Relaxed structures from a DFT study of Ti(OiPr)4 adsorbed on Ge(100)-(2×1), with one OH and one H on each dimer, and every OH on the same side of the row

They can include metastable forms and reference structures, such as a clean host or a free molecule. Learned potentials proposed many of the starting structures, and made any amorphous part.

A slab (C12Ge112H76O12Ti), relaxed in r2SCAN+rVV10 with the first 64 atoms held:
213
Lattice="15.9997 0 0 0 15.9997 0 0 0 35" pbc="T T F"
H 0.801 2 5.005
H 3.195 2 5
H 4.801 2.001 5.005
H 7.194 2.001 5
H 8.801 2 5.005
H 11.194 2 5
H 12.801 2.001 5.005
H 15.194 2.001 5
H 0.803 6 5.005
H 3.202 6 5.012
H 4.803 6 5.005
H 7.202 6 5.012
H 8.803 6 5.005
H 11.202 6 5.012
H 12.803 6 5.005
H 15.202 6 5.012
H 0.801 9.999 5.005
H 3.195 9.999 5
H 4.801 10 5.005
H 7.194 10 5
H 8.801 9.999 5.005
H 11.194 9.999 5
H 12.801 10 5.005
H 15.194 10 5
H 0.803 14 5.005
H 3.202 13.999 5.012
H 4.803 14 5.005
H 7.202 13.999 5.012
H 8.803 14 5.005
H 11.202 13.999 5.012
H 12.803 14 5.005
H 15.202 13.999 5.012
Ge 2 2 5.94
Ge 6 2 5.94
Ge 10 2 5.94
Ge 14 2 5.94
Ge 2 6 5.94
Ge 6 6 5.94
Ge 10 6 5.94
Ge 14 6 5.94
Ge 2 10 5.94
Ge 6 10 5.94
Ge 10 10 5.94
Ge 14 10 5.94
Ge 2 14 5.94
Ge 6 14 5.94
Ge 10 14 5.94
Ge 14 14 5.94
Ge 2 0 7.354
Ge 6 0 7.354
Ge 10 0 7.354
Ge 14 0 7.354
Ge 2 4 7.354
Ge 6 4 7.354
Ge 10 4 7.354
Ge 14 4 7.354
Ge 2 8 7.354
Ge 6 8 7.354
Ge 10 8 7.354
Ge 14 8 7.354
Ge 2 12 7.354
Ge 6 12 7.354
Ge 10 12 7.354
Ge 14 12 7.354
Ge -0.001 0.033 8.76
Ge 4.002 0.033 8.763
Ge 7.999 0.03 8.767
Ge 12 0.032 8.765
Ge 4.004 3.968 8.763
Ge 7.998 3.966 8.767
Ge 12.001 3.968 8.765
Ge 15.997 3.971 8.763
Ge 0 8.023 8.759
Ge 3.999 8.029 8.758
Ge 7.999 8.028 8.761
Ge 12.001 8.028 8.76
Ge 4.004 11.975 8.758
Ge 7.996 11.981 8.765
Ge 12.004 11.977 8.76
Ge 15.996 11.968 8.757
Ge -0.001 5.998 10.099
Ge 4.001 6 10.09
Ge 8 5.998 10.094
Ge 12.004 5.998 10.095
Ge 4.017 14.002 10.092
Ge 7.994 14.008 10.111
Ge 12.009 14.004 10.1
Ge 15.992 13.999 10.082
Ge -0.002 9.993 10.241
Ge 3.995 10.002 10.24
Ge 7.994 10.003 10.243
Ge 12.005 10.002 10.241
Ge 4.009 2 10.261
Ge 7.996 1.995 10.269
Ge 11.995 2 10.265
Ge 15.993 2.001 10.255
Ge 2.001 13.971 11.425
Ge 2.004 5.982 11.462
Ge 5.998 5.998 11.463
Ge 10.002 5.98 11.46
Ge 14 5.995 11.475
Ge 5.998 14.017 11.5
Ge 10.006 13.994 11.463
Ge 14.009 14.004 11.476
Ge 2 2.002 11.703
Ge 6.001 1.988 11.744
Ge 9.994 1.99 11.732
Ge 13.997 1.997 11.725
Ge 1.996 9.997 11.694
Ge 5.989 10.015 11.695
Ge 10.002 10.009 11.683
Ge 14.004 9.997 11.699
Ge 2.014 15.873 12.947
Ge 2 4.096 13.027
Ge 5.993 4.111 13.024
Ge 9.995 4.101 13.039
Ge 13.994 4.102 13.029
Ge 2.003 7.896 12.992
Ge 5.989 7.917 12.994
Ge 10.01 7.908 12.969
Ge 14 7.904 13.019
Ge 2.001 12.095 12.992
Ge 5.994 12.099 13.019
Ge 10 12.091 13.002
Ge 14.013 12.09 13.003
Ge 10.021 15.878 13.028
Ge 14.008 15.901 13.046
Ge 5.998 15.899 13.1
Ge 0.017 7.238 14.25
Ge 8.013 7.289 14.216
Ge 0.051 15.225 14.231
Ge 3.997 4.732 14.291
Ge 11.996 4.736 14.296
Ge 15.997 4.724 14.286
Ge 7.987 4.788 14.265
Ge 4.003 7.246 14.252
Ge 11.991 7.25 14.253
Ge 0.01 12.713 14.267
Ge 3.986 12.701 14.275
Ge 8.004 12.659 14.291
Ge 12.009 12.694 14.251
Ge 3.955 15.217 14.286
Ge 8.036 15.161 14.28
Ge 12.023 15.194 14.287
H 7.887 1.684 15.03
H 0.003 4.217 15.738
H 4.003 4.219 15.741
H 11.999 4.228 15.747
H 7.958 4.364 15.74
H 8.007 12.048 15.691
H 3.929 12.125 15.695
H 12.034 12.149 15.695
H 0.021 12.197 15.715
H 10.188 1.576 15.91
O 0.196 7.931 15.905
O 4.134 7.946 15.907
O 8.186 7.984 15.874
O 12.053 7.952 15.912
O 0.336 15.912 15.878
O 3.813 15.893 15.946
O 12.11 15.767 15.976
O 8.136 15.861 15.97
C 8.045 1.313 16.057
H 2.878 0.002 16.171
H 3.272 7.975 16.338
H 7.342 7.984 16.34
H 11.167 8.006 16.288
H 15.356 7.932 16.378
H 11.346 15.338 16.415
H 15.545 15.873 16.427
H 5.933 1.22 16.5
O 9.929 14.082 16.467
C 9.364 1.851 16.573
H 9.327 2.939 16.646
H 10.4 13.278 16.712
C 6.84 1.682 16.896
H 6.708 2.767 16.899
O 6.663 13.945 17.142
H 10.024 11.016 17.238
H 5.752 11.473 17.19
H 4.655 13.732 17.224
H 9.567 1.442 17.562
H 8.359 10.566 17.633
Ti 8.387 14.363 17.605
H 6.984 1.345 17.923
C 5.519 13.514 17.863
C 9.354 10.716 18.05
C 5.592 12.018 18.122
H 9.711 9.762 18.444
H 4.662 11.662 18.572
O 8.785 12.971 18.66
H 6.416 11.792 18.802
O 8.54 15.685 18.83
H 11.385 12.394 18.942
H 5.327 15.382 18.919
C 9.33 11.769 19.149
C 5.365 14.316 19.146
H 10.7 0.99 19.747
C 10.713 12.033 19.725
H 4.444 14.036 19.664
H 11.009 15.248 19.657
H 6.208 14.129 19.817
H 8.669 11.419 19.955
H 11.136 11.119 20.145
C 10.474 0.025 20.207
C 8.978 15.763 20.175
H 8.37 1.815 20.406
H 10.663 12.788 20.51
H 8.773 14.792 20.651
H 7.114 0.637 20.822
C 8.183 0.849 20.88
H 10.842 0.039 21.235
H 8.469 0.917 21.931

The free adsorbate (C12H28O4Ti), relaxed in r2SCAN+rVV10:
45
C12H28O4Ti
Ti 0.282 -0.018 -0.888
C 2.079 -0.643 2.818
C 0.838 -0.177 2.078
C 0.322 1.157 2.591
O 1.147 -0.069 0.7
H 2.427 -1.596 2.418
H 2.879 0.091 2.702
H 1.87 -0.767 3.882
H 0.045 -0.93 2.197
H 1.088 1.926 2.468
H -0.567 1.456 2.033
H 0.062 1.091 3.649
C 2.406 -3 -1.219
C 0.929 -2.876 -1.555
C 0.042 -3.405 -0.438
O 0.618 -1.523 -1.832
H 3.015 -2.606 -2.034
H 2.628 -2.429 -0.314
H 2.679 -4.043 -1.051
H 0.72 -3.439 -2.474
H -1.011 -3.274 -0.692
H 0.227 -4.466 -0.262
H 0.248 -2.862 0.489
C 2.215 3.156 -1.031
C 0.929 2.816 -1.765
C -0.295 3.412 -1.088
O 0.8 1.413 -1.869
H 2.359 4.237 -0.98
H 2.176 2.76 -0.013
H 3.072 2.712 -1.539
H 0.989 3.202 -2.792
H -0.362 3.059 -0.055
H -1.205 3.116 -1.61
H -0.237 4.503 -1.074
C -3.711 0.72 -0.909
C -2.787 -0.405 -0.476
C -3.133 -0.94 0.904
O -1.459 0.068 -0.466
H -4.746 0.375 -0.951
H -3.427 1.087 -1.896
H -3.648 1.548 -0.2
H -2.851 -1.225 -1.206
H -4.152 -1.33 0.923
H -2.449 -1.741 1.186
H -3.053 -0.139 1.643

A slab (Ge112H48O8), relaxed in r2SCAN+rVV10 with the first 64 atoms held:
168
Lattice="15.9997 0 0 0 15.9997 0 0 0 28" pbc="T T F"
H 0.801 2 5.005
H 3.195 2 5
H 4.801 2.001 5.005
H 7.194 2.001 5
H 8.801 2 5.005
H 11.194 2 5
H 12.801 2.001 5.005
H 15.194 2.001 5
H 0.803 6 5.005
H 3.202 6 5.012
H 4.803 6 5.005
H 7.202 6 5.012
H 8.803 6 5.005
H 11.202 6 5.012
H 12.803 6 5.005
H 15.202 6 5.012
H 0.801 9.999 5.005
H 3.195 9.999 5
H 4.801 10 5.005
H 7.194 10 5
H 8.801 9.999 5.005
H 11.194 9.999 5
H 12.801 10 5.005
H 15.194 10 5
H 0.803 14 5.005
H 3.202 13.999 5.012
H 4.803 14 5.005
H 7.202 13.999 5.012
H 8.803 14 5.005
H 11.202 13.999 5.012
H 12.803 14 5.005
H 15.202 13.999 5.012
Ge 2 2 5.94
Ge 6 2 5.94
Ge 10 2 5.94
Ge 14 2 5.94
Ge 2 6 5.94
Ge 6 6 5.94
Ge 10 6 5.94
Ge 14 6 5.94
Ge 2 10 5.94
Ge 6 10 5.94
Ge 10 10 5.94
Ge 14 10 5.94
Ge 2 14 5.94
Ge 6 14 5.94
Ge 10 14 5.94
Ge 14 14 5.94
Ge 2 0 7.354
Ge 6 0 7.354
Ge 10 0 7.354
Ge 14 0 7.354
Ge 2 4 7.354
Ge 6 4 7.354
Ge 10 4 7.354
Ge 14 4 7.354
Ge 2 8 7.354
Ge 6 8 7.354
Ge 10 8 7.354
Ge 14 8 7.354
Ge 2 12 7.354
Ge 6 12 7.354
Ge 10 12 7.354
Ge 14 12 7.354
Ge 0 0.03 8.762
Ge 4 0.03 8.762
Ge 8 0.03 8.762
Ge 12 0.03 8.762
Ge 0.001 3.972 8.761
Ge 3.999 3.972 8.761
Ge 8.001 3.972 8.761
Ge 11.999 3.972 8.761
Ge 0 8.03 8.762
Ge 4 8.03 8.762
Ge 8 8.03 8.762
Ge 12 8.03 8.762
Ge 0.001 11.971 8.761
Ge 3.999 11.972 8.761
Ge 8.001 11.971 8.761
Ge 11.999 11.971 8.761
Ge 0.005 6 10.095
Ge 4.002 6 10.095
Ge 8.005 6 10.095
Ge 12.002 6 10.095
Ge 0.005 14 10.094
Ge 4.002 14 10.095
Ge 8.005 14 10.095
Ge 12.002 14 10.095
Ge -0.002 2.001 10.252
Ge 3.997 2.001 10.252
Ge 7.998 2.001 10.252
Ge 11.997 2.001 10.252
Ge -0.001 10 10.253
Ge 3.997 10.001 10.252
Ge 7.998 10 10.252
Ge 11.997 10.001 10.252
Ge 2.004 5.992 11.467
Ge 6.004 5.987 11.462
Ge 10.004 5.992 11.467
Ge 14.004 5.987 11.462
Ge 2.004 13.992 11.467
Ge 6.004 13.987 11.462
Ge 10.004 13.992 11.467
Ge 14.004 13.987 11.461
Ge 1.997 2.002 11.712
Ge 5.997 2.002 11.709
Ge 9.997 2.002 11.712
Ge 13.997 2.002 11.709
Ge 1.997 10.002 11.712
Ge 5.997 10.002 11.709
Ge 9.997 10.002 11.712
Ge 13.997 10.002 11.709
Ge 1.999 4.101 13.023
Ge 5.999 4.099 13.021
Ge 9.998 4.101 13.023
Ge 13.999 4.099 13.021
Ge 2.002 7.898 13.012
Ge 6.002 7.895 12.999
Ge 10.002 7.898 13.012
Ge 14.002 7.895 12.999
Ge 1.998 12.101 13.023
Ge 5.999 12.099 13.021
Ge 9.998 12.101 13.023
Ge 13.999 12.099 13.022
Ge 2.002 15.898 13.011
Ge 6.002 15.895 13
Ge 10.001 15.898 13.012
Ge 14.002 15.895 12.999
Ge 3.999 4.722 14.284
Ge 7.998 4.723 14.285
Ge 11.999 4.722 14.285
Ge 15.998 4.723 14.285
Ge 0.004 7.236 14.254
Ge 4.013 7.235 14.252
Ge 8.004 7.236 14.254
Ge 12.013 7.235 14.252
Ge 3.999 12.722 14.285
Ge 7.997 12.722 14.285
Ge 11.999 12.722 14.285
Ge 15.997 12.723 14.286
Ge 0.004 15.236 14.253
Ge 4.012 15.235 14.252
Ge 8.004 15.236 14.254
Ge 12.013 15.235 14.252
H -0.001 4.208 15.733
H 4.002 4.208 15.733
H 7.999 4.208 15.733
H 12.002 4.208 15.733
H -0.001 12.208 15.733
H 4.002 12.208 15.733
H 7.999 12.208 15.733
H 12.002 12.208 15.733
O 0.132 7.928 15.91
O 4.179 7.925 15.907
O 8.132 7.928 15.91
O 12.179 7.926 15.906
O 0.133 15.929 15.909
O 4.175 15.928 15.906
O 8.133 15.928 15.91
O 12.18 15.925 15.906
H 7.272 7.949 16.347
H 15.272 7.949 16.346
H 7.274 15.948 16.348
H 15.273 15.95 16.346
H 3.337 7.927 16.375
H 11.336 7.927 16.375
H 3.331 15.932 16.371
H 11.338 15.926 16.376
